crystal  method  result
a-Zr0.50Si0.50/Si interface model 1 with As_Si in plane 3 (site 1, 4 Si in the first shell)  r²SCAN (VASP, relaxed)  segregation energy ΔE_seg vs. bulk -0.663 eV; ΦBn shift -0.550 eV; volume increase due to the dopant 1.52 Å3
a-Ti0.33Si0.67/Si interface model 3 with In_Si in plane 3 (site 4, 4 Si in the first shell)  a tunnelling model on r²SCAN (VASP, relaxed)  decimal logarithm of the specific contact resistivity in ohm cm² -9.39